Simulation summary

Q: What does PET-OMAD-S+D3(BJ) (machine-learned potential) give for In4AlAs5 (R3m)?
A: The K0 is 62 GPa.

Q: What does PET-MAD-S 1.6 (machine-learned potential) give for HfMoN2 (P-6m2)?
A: The K0 is 229 GPa.

Task: estimate the MACE-MPA-0 (machine-learned potential) result for Sn2Si7Ge (Cm).
Answer: K0 76 GPa

Task: estimate the MACE-MPA-0+D3(BJ) (machine-learned potential) result for CdZn5S4Te2 (Cm).
Answer: K0 63 GPa